Computed values

zinc-blende GaP (space group F-43m), Sb substituting for Ga, net spin moment: 0 μB for charge +2, 1 μB for charge +1 by DD-r2SCAN (remark: such values missed their lab check) -> classical (Franck-Condon) emission energy for radiative electron capture at charge +2 1.05 eV, vertical electron photoionization energy of the defect in charge state +1 1.60 eV, vertical emission energy for radiative capture of a hole by the defect in charge state +1 0.75 eV, vertical absorption energy for exciting a valence band electron to the defect at charge +2 1.31 eV